Compound, Space group, Case, Functional, Remark, Result
Sr2InBi5, I4/mmm, "initial space group Fmmm, No. 69", rVV10, -, energy of formation -0.44 eV per atom
Nb2CoNiSi2, R-3m, -, HSE, -, volume 15.1 Å³ per atom
Hf4TiSe8Te2, P3m1, -, TM, -, density of states within about 0.4 eV of the Fermi level 0.254 states/eV per atom
C4H9NO4Se, Pc, -, r2SCAN+D4, -, volume 9.7 Å³ per atom
Sn3O4 (tritin tetraoxide), P21/c, "ε_[001] = +1.5%, uniaxial", AK13, -, hole mass (harmonic mean over directions) 2.280 m_e
LiLaTi2O6, R3, -, SevenNet-l3i5 (machine-learned potential), without LO-TO splitting, top optical phonon 783 cm⁻¹
CuSnCl3, Pm, -, GGA-PBEsol, without LO-TO splitting, top optical phonon 269 cm⁻¹
TaNb9, P4/mmm, -, GGA-PBEsol, -, density of states within about 0.2 eV of the Fermi level 1.533 states/eV per atom
GaAl4PAs4, Imm2, with the lattice vectors of InAl4PAs4, MACE-MPA-0 (machine-learned potential), -, shear modulus (Hill average) 35.39 GPa; Young's modulus (Hill average) 90.05 GPa; Poisson's ratio (Hill average) 0.272; longitudinal speed of sound in a polycrystal 5.656 km/s; transverse speed of sound in a polycrystal 3.164 km/s; elastic Debye temperature 364.1 K
Zn3Hg5Se4Te4, Cm, "P1 configuration, 58% heteroatomic pairs", PET-MAD-S 1.6 (machine-learned potential), -, energy relative to the Cm order with 58% unlike pairs -0.038 meV/atom
C14H14B2N2O12Pt, P-1, 6 GPa, r2SCAN+D3(BJ), doubtful: two programs disagree under rVV10, lattice constant c 12.04 Å
zinc-blende CdSe, F-43m, +2.25% uniaxial strain along [111], Stillinger-Weber (force field), -, "energy relative to the unstrained cell 3.791 meV/atom; uniaxial stress, positive in tension 1.955 GPa"
MgPbSnTe3, P3m1, "ε_[0001] = +3%, uniaxial", r2SCANh, -, calculated smallest direct gap 1.230 eV
Al3GaP4S12Se4, P1, -, SevenNet-0+D3(BJ) (machine-learned potential), -, energy of formation -0.56 eV per atom
B2 IrAl, -, "ε_[110] = +1%, uniaxial", r²SCAN, -, volume 13.5 Å³ per atom
LaMnNP, P4/nmm, FM state, rev-vdW-DF2+SOC, -, net moment 0.35 μB per atom